DFT results

Calculations on the band of the rock of CH3 bonded to C (the higher in wavenumber of 2 such; one mode per cell) at the reacting site after the step O-H* + Hf(MeCp)2Me(OMe) → O-Hf(MeCp)Me(OMe)* + MeCpH on (101)-oriented alpha-cristobalite SiO2 with 4.9 Q3 Si-OH surface sites per nm² (in-plane cell area of 1.6 nm²) with rev-vdW-DF2 (remark: such values missed their lab check in r2SCAN+rVV10; the product may have lower forms) yield a band position (harmonic approximation) of 1015 1/cm.
Calculations on the band of the bend of OH bonded to two Al (the 6th highest in wavenumber of 7 such; 3 modes per cell) at the reacting site before the step O-H* + (O)2MoF4* → (O)3MoF3* + HF (earlier: MoF6 binds at O-H and loses F as HF, then the grafted group loses F as HF to another O-H) on hydroxylated α-Al2O3(0001) slab bearing 15.3 bridging OH per square nanometer of surface (in-plane cell area of 1.4 nm²) with rev-vdW-DF2 (remark: such values missed their lab check in r2SCAN+rVV10; less sure, as it couples to atoms that were held) yield a harmonic band position averaged over modes with intensities as weights of 679 1/cm.
Calculations on the B_Ga-Be_i associate in wurtzite gallium mononitride (P63mc) (charge 0, C1 but nearly Cs symmetry, local vibrational mode: the 3rd highest of 13) with PBEsol at r2SCAN's lattice yield a harmonic wavenumber ν̃ of 917 1/cm.
With PBEsol, we obtain for the band of the skeletal bend at C bonded to As and three C (mixed with the rock of CH3 bonded to C; the lower in wavenumber of 2 such; 2 modes per cell) at the reacting site after the step AsH2C(CH3)3(g) → AsHC(CH3)3* + H* (at two bonded surface atoms (bare Al and bare As)) on clean AlAs(110) (in-plane cell area of 1.4 nm²) (remark: the product may have lower forms) a harmonic band position averaged over modes with intensities as weights of 366 1/cm.
With PBEsol, we obtain for the band of the antisymmetric Hf-O stretch of OH bonded to two Hf (one mode per cell) at the reacting site after the step O-H* + HfCl4 → O-HfCl3* + HCl on a-HfO2 terminated by OH at an areal density of 6.7 nm⁻² (in-plane cell area of 1.2 nm²) (remark: such values missed their lab check in r2SCAN+rVV10; one small patch, and a learned potential made the glass; the product may have lower forms) a band position (harmonic approximation) of 516 1/cm.
With r2SCAN, we obtain for the P_Te-V_Te associate in ZnTe (zinc telluride) (F-43m) (charge +1, Cs symmetry, local vibrational mode: the 3rd highest of 4, mainly a stretch of Zn-P) a harmonic wavenumber ν̃ of 317 1/cm and a harmonic vibrational frequency (64-site supercell, single k-point) of 317 1/cm.
With rev-vdW-DF2, we obtain for the band of the rock of CH3 bonded to C (mixed with the twist of CH2 bonded to C and Zn; wag of CH2 bonded to C and Zn; the 4th highest in wavenumber of 4 such; 2 modes per cell) at the reacting site before the step ZnEt* → Zn* + Et* (earlier: ZnEt2 dissociates at its bond to Et) on clean Ru(0001) (in-plane cell area of 1.0 nm²) (remark: such values missed their lab check in r2SCAN+rVV10) a harmonic band position averaged over modes with intensities as weights of 910 1/cm.
Calculations on Be on In's site next to P on In's site in zinc-blende InP (F-43m) (charge 0, Cs symmetry, local vibrational mode: the 2nd highest of 13 found about its light atoms) with HSE06 at r2SCAN's lattice (remark: further local modes may be missing) yield a harmonic vibrational frequency (64-site supercell, single k-point) of 460 1/cm.
Calculations on a gain peak (mostly the bend of CH bonded to two C and Ru; the 3rd highest in wavenumber of 3 such) in the infrared difference spectrum (after less before, reacting groups only, field normal to the surface, 20 cm-1 line width) of the step RuCp2 → C10H9Ru* + H* (RuCp2 dissociates at a C-H bond of a ring) on Ir(111) + 1/4 ML O (fcc hollows, 2×2) (in-plane cell area of 1.0 nm²) with r2SCAN+rVV10 (remark: such values missed their lab check in r2SCAN+rVV10; the product may have lower forms) yield a band position (harmonic approximation) of 1006 1/cm.
With rev-vdW-DF2, we obtain for the band of the Si-N stretch of NH2 bonded to Si (2 modes per cell) at the reacting site before the step N-H* + SiMe3Cl → N-SiMe2Cl* + CH4 on β-Si3N4(0001) covered with NH2 (6.0 nm⁻²) and NH (6.0 nm⁻²) (in-plane cell area of 1.5 nm²) (remark: such values missed their lab check in r2SCAN+rVV10) a harmonic band position averaged over modes with intensities as weights of 811 1/cm.
With RPBE, we obtain for C_S in 2H-moly disulfide (2H polytype, at the measured lattice, charge -1, C3v symmetry, local vibrational mode: the 2nd highest of 2, mainly a stretch of Mo-C, degenerate) a harmonic wavenumber ν̃ of 577 1/cm.
Calculations on the band of the bend of OH bonded to two Zn (mixed with the Mo-O stretch of O bonded to Ga and Mo; the 2nd highest in wavenumber of 3 such; one mode per cell) at the reacting site before the step O-MoO2Cl* + H2O → O-MoO2(OH)* + HCl (earlier: MoO2Cl2 binds at O-H and loses Cl as HCl) on amorphous InGaZnO4 with 6.9 OH per nm² (1.2 nm² cell) with rev-vdW-DF2 (remark: such values missed their lab check in r2SCAN+rVV10; one small patch, and a learned potential made the glass) yield a band position (harmonic approximation) of 787 1/cm.
With RPBE at r2SCAN's lattice, we obtain for the Al_Mg-B_Mg associate in MgO (magnesium monoxide) (Fm-3m) (charge +2, Cs symmetry, local vibrational mode: the 2nd highest of 4) (remark: its lab check passed, but had no case like this) a harmonic vibrational frequency (78-site supercell, single k-point) of 1120 1/cm.
Calculations on the Ge_In-Si_In associate in bixbyite diindium trioxide (charge +2, C1 symmetry, further mode above the host's phonon bands: the only one, largest on an O with 1 Ge, 3 In and 2 O as neighbours) with r2SCAN yield a harmonic wavenumber ν̃ of 656 1/cm.
Calculations on C on Si's site next to vanadium (V, which isn't a vacancy) on Si's site in 4H-SiC (P63mc) (4H polytype, charge -1, C1 symmetry, local vibrational mode: the 3rd highest of 5 found about its light atoms, mostly of atoms other than the defect's C, in a phonon gap) with HSE06 at r2SCAN's lattice (remark: its lab check passed, but had no case like this; the defect has a further local mode, which wasn't calculated) yield a harmonic vibrational frequency (96-site supercell, single k-point) of 703 1/cm.
With r2SCAN+rVV10, we obtain for the band of the symmetric C-H stretch of CH3 bonded to C (3 modes per cell) at the reacting site after the step N-H* + Hf(NEtMe)4 → N-Hf(NEtMe)3* + HNEtMe on dimerized Si(100)-(2×1) slab with one Si–NH2 and one Si–H bond per dimer (all Si–NH2 on the same side of the row) (in-plane cell area of 1.2 nm²) (remark: the product may have lower forms) a harmonic band position averaged over modes with intensities as weights of 3004 1/cm, an anharmonic frequency (Morse estimate) of 2874 1/cm and a harmonic band position after H → D exchange of 2159 1/cm.
Calculations on the Ag_Zn-Al_Zn associate in wurtzite zinc monoxide (P63mc) (charge 0, C1 symmetry, local vibrational mode: the 6th highest of 8, in a phonon gap) with r2SCAN (remark: its lab check passed, but had no case like this) yield a harmonic wavenumber ν̃ of 319 1/cm.